First-principles data

According to DFT-PBEsol, orthorhombic Ru₃Ir₅ in Amm2 ((001) plane strained biaxially by +1.2%) has an average volume per atom of 14.0 Å^3/atom.
At the PBE+D3(BJ) level, monoclinic ZrWS₂Se₂ in Pm shows an average volume per atom of 20.7 Å^3/atom.